HSE gives Pt3GeSi2 [C222] (remark: doubtful) an average DOS within approximately ±0.2 eV of the Fermi level of 0.289 states/eV per atom, a Voigt–Reuss–Hill shear modulus of 19.55 GPa, a modulus of elasticity (Hill average) of 56.46 GPa, a Poisson's ratio from the Hill-averaged bulk and shear moduli of 0.444, a polycrystalline P-wave velocity of 3.960 km/s and a speed of sound (shear waves, polycrystal) of 1.257 km/s.
revTPSS gives Zr3N2 [R-3m] (at 4.5 GPa) an average DOS within approximately ±0.2 eV of the Fermi level of 0.501 states/eV per atom.
HSE predicts that ZnP₂ [P6₃/mmc, #194] (remark: doubtful) has an average DOS within approximately ±0.2 eV of the Fermi level of 0.303 states/eV per atom.
r²SCAN+SOC predicts that Ti3W5 [Im-3m] has an average DOS within approximately ±0.2 eV of the Fermi level of 1.282 states/eV per atom.
GGA-PBEsol gives HfTa₃Rh₄ [Cm, #8] (under biaxial strain of -0.8% in the (001) plane) an average DOS within approximately ±0.2 eV of the Fermi level of 0.760 states/eV per atom, a total energy per atom referenced to zero strain of 2.600 meV/atom and a half-trace of the in-plane stress tensor (compression negative) of -3.327 GPa.
r²SCAN predicts that SnSi₃ [Cmcm, #63] ((100) plane strained biaxially by -2.25%, remaining dimensions unchanged) has an average DOS within approximately ±0.2 eV of the Fermi level of 0.144 states/eV per atom and a half-trace of the in-plane stress tensor (compression negative) of -4.011 GPa.
PBEsol+SOC gives NbPt2 [Immm] an average DOS within approximately ±0.2 eV of the Fermi level of 0.551 states/eV per atom.
GGA-PBEsol gives Pb₂SiGe₃ [Imm2, #44] (lattice fixed to that of Sn₂SiGe₃) an average DOS within approximately ±0.2 eV of the Fermi level of 0.186 states/eV per atom.